DFT results

Compound; System; Method; Remark; log10 of the surface reaction rate constant in s⁻¹, starting from the adsorbed state, at 800 °C; log10 of the surface reaction rate constant in s⁻¹, starting from the adsorbed state, at 1000 °C
otherwise H-covered Si(001)-2×1; reaction SiH3CH3(g) → SiH2CH3* + H* (dissociative adsorption) at neighbouring atoms of two dimers in one row (bare Si and bare Si), 2.36 nm² cell; transition-state theory on rev-vdW-DF2//r2SCAN+rVV10; r2SCAN+rVV10 missed its lab check on barriers; 11.9; 12.0